At the PET-OMat-S (machine-learned potential) level, the (11-20) surface of NiCo$_2$SiGe [P-6m2] (5.7-Å-thick slab) shows a γ$_{surf}$ of 1.7 J/m^2.

According to LDA, the (10-10) surface of Mg$_3$SSe$_2$ [P-3m1] (6.6-Å-thick slab) (remark: doubtful: it includes the strain energy of another functional's geometry) has a γ$_{surf}$ of 1.2 J/m^2.